Computed values

Sr2PdAu3 (Pmm2) / DFT (r2SCAN) / states at Fermi level with spin-orbit coupling: 0.36 per eV per atom
Fr2PbF6 (P-3m1) / r²SCAN shifted to the HSE06 gap / refractive index at 589 nm (across c): 1.60 / refractive index at 589 nm (along c): 1.59
intermetallic La$_{3}$RuSn$_{2}$ (Pnma), Mössbauer hyperfine parameters of 119Sn / DFT (r2SCAN) / mean isomer shift against CaSnO3 or SnO2: 1.90 mm/s
lutetium magnesium manganese sulfide Lu$_{3}$Mg$_{2}$MnS$_{8}$ (R$\bar{3}$m) / DFT (r2SCAN) / band centre from the Fermi level (filled shells, S 3p): -2.60 eV
intermetallic BaSr$_{3}$Ir (P2$_{1}$) / r²SCAN+rVV10 / electrons per atom (filled shells, Ba 5p): 6.0 / band centre from the Fermi level (filled shells, Ba 5p): -14.12 eV / electrons per atom (filled shells, Ir 5d): 8.9 / band centre from the Fermi level (filled shells, Ir 5d): -1.82 eV
yttrium gallium nitride Y$_{7}$Ga$_{3}$N$_{2}$ (Cmmm) / DFT (r2SCAN) / computed band gap: 0.00 eV
HTT CuLa$_{2}$O$_{4}$ / hybrid DFT (HSE06) / sizes of the largest moments within atomic spheres (Cu): 0.68 μB; vs lab value: CuLa2O4 (Cmce): ordered moment 0.5 μB (for Cu, neutron diffraction)
K2CuTaSe4 (Fddd) / r²SCAN+rVV10 / electrons per atom (filled shells, K 3p): 6.0 / band centre from the valence band top (filled shells, K 3p): -13.74 eV / electrons per atom (filled shells, Cu 3d): 9.7 / band centre from the valence band top (filled shells, Cu 3d): -1.83 eV / electrons per atom (filled shells, Ta 5d): 3.9 / electrons per atom (filled shells, Se 4p): 4.7
silver nickel rhodium oxide Ag$_{2}$Ni$_{2}$RhO$_{6}$ (C2/m) / r²SCAN+U / field gradient Vzz (Ag): -17.6 ×10²¹ V/m² / field gradient's asymmetry (Ag): 0.04 / field gradient Vzz (Ni): -1.69 ×10²¹ V/m² / field gradient's asymmetry (Ni): 0.57 / quadrupole coupling size (Ni): 6.61 MHz / highest NQR line (Ni): 3.48 MHz
scandium zinc arsenide Sc$_{2}$ZnAs (Amm2) / DFT (r2SCAN) / interband ε2 (3 eV): 13 / interband ε2 (5 eV): 13
rubidium sodium thallium chloride RbNaTl$_{2}$Cl$_{4}$ (P2/m) / r²SCAN+rVV10 / distance to the next valence band: 0.58 eV
intermetallic GdPdCd (P$\bar{6}$2m) / DFT (r2SCAN) / electrons per atom (filled shells, Cd 4d): 9.9 / band centre from the Fermi level (filled shells, Cd 4d): -9.03 eV